DFT results

Formula; Symmetry; System; Theory; Remark; Result
Zn₂Rh₄Sr₃; -; slab cut parallel to the (001) plane, about 8 Å thick (on the ordered crystal's own axes), with Pt for the outermost Rh; HSE; doubtful; D(E) averaged from about 0.2 eV below to about 0.2 eV above EF 0.309 states/eV per atom
Ni₂Ge; No. 194; Ru dopant on a Ge site, 1 in 12; HSE12s; -; "D(E) averaged from about 0.4 eV below to about 0.4 eV above EF 0.257 states/eV per atom; spin polarization P close to the Fermi level -6.48 %; total spin moment per cell 12.82 μB; largest local magnetic moment (spin contribution) 2.438 μB"
AlZnCuNi; No. 99; -; r²SCAN; -; D(E) averaged from about 0.4 eV below to about 0.4 eV above EF 0.340 states/eV per atom
Ru₄Mn₂SbAs; No. 123; -; GGA-PBEsol; -; "D(E) averaged from about 0.4 eV below to about 0.4 eV above EF 0.604 states/eV per atom; spin polarization P close to the Fermi level 76.32 %; largest local magnetic moment (spin contribution) 3.516 μB; magnetocrystalline anisotropy energy (positive for an easy axis) 0.084 meV per atom; uniaxial magnetocrystalline anisotropy constant Ku (positive for easy axis) 0.964 MJ/m³; orbital moment of the most magnetic element 0.037 μB"